r2SCAN predicts that Ca2NiSn8 in P4/mmm has an average net Bader charge per Ca atom of 1.33 e, an average net Bader charge per Ni atom of -0.35 e and an average net Bader charge per Sn atom of -0.29 e.
r2SCAN predicts that Ce3Pb4Sn3 in Cmmm has an average net Bader charge per Ce atom of 1.32 e, an average net Bader charge per Pb atom of -0.43 e and an average net Bader charge per Sn atom of -0.74 e.
r2SCAN gives MgVPd6 in P4/mmm an average net Bader charge per Mg atom of 1.61 e, an average net Bader charge per V atom of 1.32 e and an average net Bader charge per Pd atom of -0.49 e.
r2SCAN gives Gd2Co7-type Th2Fe7 an average net Bader charge per Th atom of 1.26 e and an average net Bader charge per Fe atom of -0.36 e.
r2SCAN gives SrNiBN in P4/nmm an average net Bader charge per Sr atom of 1.47 e, an average net Bader charge per Ni atom of -0.11 e, an average net Bader charge per B atom of 0.70 e and an average net Bader charge per N atom of -2.05 e.
r2SCAN predicts that Pd6Cu2Zn in Fmmm has an average net Bader charge per Pd atom of -0.17 e, an average net Bader charge per Cu atom of 0.25 e and an average net Bader charge per Zn atom of 0.55 e.
r2SCAN+rVV10 gives C4H18N2O9P2Zn in P-1 an average net Bader charge per N atom of -1.14 e, an average net Bader charge per H atom of 0.30 e, an average net Bader charge per Zn atom of 1.41 e, an average net Bader charge per C atom of 0.27 e, an average net Bader charge per P atom of 3.87 e and an average net Bader charge per O atom of -1.49 e.
r2SCAN predicts that Y2RhIrSi4 in Amm2 has an average net Bader charge per Y atom of 1.75 e, an average net Bader charge per Rh atom of -1.73 e, an average net Bader charge per Ir atom of -2.59 e and an average net Bader charge per Si atom of 0.20 e.
r2SCAN gives LiPtF5 in C2/c an average net Bader charge per Li atom of 0.92 e, an average net Bader charge per Pt atom of 2.08 e and an average net Bader charge per F atom of -0.60 e.
r2SCAN predicts that Ba3PdIn2 in C2/c has an average net Bader charge per Ba atom of 1.11 e, an average net Bader charge per Pd atom of -1.31 e and an average net Bader charge per In atom of -1.01 e.
r2SCAN predicts that Sr3Pd2O5 in Immm has an average net Bader charge per Sr atom of 1.57 e, an average net Bader charge per Pd atom of 0.75 e and an average net Bader charge per O atom of -1.24 e.
r2SCAN predicts that RhCuAl2 in P4/mmm has an average net Bader charge per Rh atom of -2.58 e, an average net Bader charge per Cu atom of -1.14 e and an average net Bader charge per Al atom of 1.86 e.